DFT results

According to r²SCAN, Ge1 S5 Sc6 [C2/m] has a mean net atomic charge of Sc from Bader analysis of 1.64 e, a mean net atomic charge of Ge from Bader analysis of -1.94 e and a mean net atomic charge of S from Bader analysis of -1.58 e.
At the r²SCAN+rVV10 level, Cs3Cd2Cl4F3 [Imm2] shows a mean net atomic charge of Cs from Bader analysis of 0.87 e, a mean net atomic charge of Cd from Bader analysis of 1.38 e, a mean net atomic charge of Cl from Bader analysis of -0.74 e and a mean net atomic charge of F from Bader analysis of -0.80 e.
According to r²SCAN, TaRh3 [R-3m] has a mean net atomic charge of Ta from Bader analysis of 1.58 e and a mean net atomic charge of Rh from Bader analysis of -0.53 e.
At the r²SCAN+U level, ZnMnF4 [P21/c] shows a mean net atomic charge of Zn from Bader analysis of 1.53 e, a mean net atomic charge of Mn from Bader analysis of 1.66 e and a mean net atomic charge of F from Bader analysis of -0.80 e.
According to r²SCAN, UPtGa5 [P4/mmm] has a mean net atomic charge of U from Bader analysis of 1.24 e, a mean net atomic charge of Pt from Bader analysis of -1.43 e and a mean net atomic charge of Ga from Bader analysis of 0.04 e.
According to r²SCAN+U, F6 Mg1 Mn1 Sn1 [P312] has a mean net atomic charge of Mg from Bader analysis of 1.79 e, a mean net atomic charge of Mn from Bader analysis of 1.64 e, a mean net atomic charge of Sn from Bader analysis of 1.70 e and a mean net atomic charge of F from Bader analysis of -0.86 e.
At the r²SCAN+U+rVV10 level, Br7 Mn1 Rb3 [P4/mbm] shows a mean net atomic charge of Rb from Bader analysis of 0.87 e, a mean net atomic charge of Mn from Bader analysis of 1.44 e and a mean net atomic charge of Br from Bader analysis of -0.58 e.
At the r²SCAN+rVV10 level, Pr2 S2 Te1 [P-3m1] shows a mean net atomic charge of Pr from Bader analysis of 1.92 e, a mean net atomic charge of Te from Bader analysis of -1.27 e and a mean net atomic charge of S from Bader analysis of -1.29 e.
At the r²SCAN level, Ag3 F8 Se1 [C222] shows a mean net atomic charge of Ag from Bader analysis of 0.98 e, a mean net atomic charge of Se from Bader analysis of 2.31 e and a mean net atomic charge of F from Bader analysis of -0.66 e.
According to r²SCAN, Hf2FeZn [P4/mmm] has a mean net atomic charge of Hf from Bader analysis of 1.22 e, a mean net atomic charge of Fe from Bader analysis of -1.33 e and a mean net atomic charge of Zn from Bader analysis of -1.11 e.
According to r²SCAN, Ag1 Bi1 Zr6 [Fmmm] has a mean net atomic charge of Zr from Bader analysis of 0.41 e, a mean net atomic charge of Ag from Bader analysis of -1.16 e and a mean net atomic charge of Bi from Bader analysis of -1.32 e.
At the r²SCAN level, Au1 Ni1 Rh1 Sc1 [Pmmm] shows a mean net atomic charge of Sc from Bader analysis of 1.62 e, a mean net atomic charge of Ni from Bader analysis of -0.09 e, a mean net atomic charge of Rh from Bader analysis of -0.65 e and a mean net atomic charge of Au from Bader analysis of -0.87 e.
According to r²SCAN+rVV10, Ag1 Pd2 Te6 [C2/m] has a mean net atomic charge of Ag from Bader analysis of 0.15 e, a mean net atomic charge of Pd from Bader analysis of -0.15 e and a mean net atomic charge of Te from Bader analysis of 0.03 e.
According to r²SCAN, Cu5Al2Si [I4/mmm] has a mean net atomic charge of Cu from Bader analysis of -0.47 e, a mean net atomic charge of Al from Bader analysis of 1.21 e and a mean net atomic charge of Si from Bader analysis of -0.05 e.
According to r²SCAN, Br1 La5 Sn3 [P63/mcm] has a mean net atomic charge of La from Bader analysis of 1.30 e, a mean net atomic charge of Sn from Bader analysis of -1.87 e and a mean net atomic charge of Br from Bader analysis of -0.86 e.
According to r²SCAN, Mg5 Sc4 Zr4 [I4/m] has a mean net atomic charge of Sc from Bader analysis of 0.71 e, a mean net atomic charge of Mg from Bader analysis of 0.11 e and a mean net atomic charge of Zr from Bader analysis of -0.85 e.